Calculated properties

compound, space group, theory, remark, result
Ta₂CoCu, No. 139, r²SCAN, -, elastic constant C33 286.1 GPa; elastic constant C44 93.99 GPa; Poisson's ratio (Hill) 0.375
CoNi₂Sn₃, No. 164, HSE06, doubtful: it relaxed to a cell whose proportions differ from the given one's by over 8%, elastic constant C33 97.06 GPa; elastic constant C44 30.50 GPa; Poisson's ratio (Hill) 0.383; polycrystalline longitudinal elastic wave velocity vl 3.994 km/s; isotropic aggregate VS 1.739 km/s; Debye temperature (elastic) 234.5 K
Zr₅Au₃, No. 123, r²SCAN, -, elastic constant C33 155.5 GPa; elastic constant C44 55.50 GPa; Poisson's ratio (Hill) 0.364; polycrystalline longitudinal elastic wave velocity vl 4.173 km/s; isotropic aggregate VS 1.928 km/s; Debye temperature (elastic) 235.2 K
Li2SnBr6, P-31m, vdW-DF, -, elastic constant C33 17.34 GPa; elastic constant C44 2.22 GPa; Poisson's ratio (Hill) 0.290
Cr₇Al, No. 139, PBEsol, -, elastic constant C33 389.5 GPa; elastic constant C44 109.8 GPa; Poisson's ratio (Hill) 0.299; polycrystalline longitudinal elastic wave velocity vl 7.564 km/s; isotropic aggregate VS 4.051 km/s; Debye temperature (elastic) 597.3 K
KTaO₂, No. 194, PBEsol, -, elastic constant C33 299.2 GPa; elastic constant C44 77.12 GPa; Poisson's ratio (Hill) 0.235; polycrystalline longitudinal elastic wave velocity vl 5.929 km/s; isotropic aggregate VS 3.489 km/s; Debye temperature (elastic) 498.1 K
CaLaRu4Ge4, P4/mmm, PBEsol, -, elastic constant C33 168.6 GPa; elastic constant C44 52.12 GPa; Poisson's ratio (Hill) 0.298; polycrystalline longitudinal elastic wave velocity vl 4.979 km/s; isotropic aggregate VS 2.671 km/s; Debye temperature (elastic) 338.4 K
Ru₄Ir₅, No. 139, PBEsol, -, elastic constant C33 629.6 GPa; elastic constant C44 298.4 GPa; Poisson's ratio (Hill) 0.224; polycrystalline longitudinal elastic wave velocity vl 6.197 km/s; isotropic aggregate VS 3.694 km/s; Debye temperature (elastic) 508.4 K
W₃TaS₆Se₂, No. 156, rVV10, -, elastic constant C33 58.90 GPa; elastic constant C44 11.88 GPa; Poisson's ratio (Hill) 0.254
RuRhCo₂Al₄, No. 139, BEEF-vdW, -, elastic constant C33 333.3 GPa; elastic constant C44 125.5 GPa; Poisson's ratio (Hill) 0.237; polycrystalline longitudinal elastic wave velocity vl 6.969 km/s; isotropic aggregate VS 4.091 km/s; Debye temperature (elastic) 579.2 K
Sr₂HfPbO₆, No. 146, PBEsol, -, elastic constant C33 158.7 GPa; elastic constant C44 30.34 GPa; Poisson's ratio (Hill) 0.348; polycrystalline longitudinal elastic wave velocity vl 5.023 km/s; isotropic aggregate VS 2.426 km/s; Debye temperature (elastic) 336.1 K
InS, P-3m1, PBEsol+D3, -, elastic constant C33 36.05 GPa; elastic constant C44 17.75 GPa; Poisson's ratio (Hill) 0.261